orthorhombic MoN [Pnma, #62], interstitial P, kick-out configuration with P on the N site, in equilibrium with 1 bar P2, provided no compound precipitates by r2SCAN+rVV10 on rescaled r2SCAN geometries (remark: not checked against measurements; the defect's cell may have distorted, which slightly raises its energy; the small cell strains the interstitial, raising its energy) -> log10 of the solubility in P atoms per host atom (100 °C) -53.2, log10 of the solubility in P atoms per host atom (400 °C) -31.7, log10 of the solubility in P atoms per host atom (800 °C) -21.6
W [Pm-3n], P trapped at a vacancy, the lowest of the inequivalent W sites, vacancies in equilibrium, under 1 bar of P2, if no compound forms by PBEsol on rescaled r2SCAN geometries (remark: not checked against measurements; beyond the dilute limit, so only a formal value) -> log10 of the solubility in P atoms per host atom (100 °C) 1.9, log10 of the solubility in P atoms per host atom (400 °C) -0.6, log10 of the solubility in P atoms per host atom (800 °C) -1.7
cubic Al [Fm-3m, #225], P bound to a monovacancy, equilibrium vacancies, 1 bar PH3 + 1 bar H2, compound formation excluded by RPBE on rescaled r2SCAN geometries (remark: not checked against measurements; beyond the dilute limit, so only a formal value) -> log10 of the solubility in P atoms per host atom (800 °C) -0.5
cubic Ni3Al [Pm-3m, #221], interstitial P, p(P2) = 1 bar, compound formation neglected by RPBE on rescaled r2SCAN geometries (remark: not checked against measurements; run without spin, though r2SCAN would give the crystal moments) -> log10 of the solubility in P atoms per host atom (400 °C) -2.9, log10 of the solubility in P atoms per host atom (800 °C) -3.9
hexagonal Ti2AlC [P63/mmc, #194], interstitial P, P_PH3 = P_H2 = 1 bar, solid solution only, compounds not considered by r2SCAN+rVV10 on rescaled r2SCAN geometries (remark: not checked against measurements; beyond the dilute limit, so only a formal value) -> log10 of the solubility in P atoms per host atom (100 °C) 10.8, log10 of the solubility in P atoms per host atom (400 °C) 6.2, log10 of the solubility in P atoms per host atom (800 °C) 4.3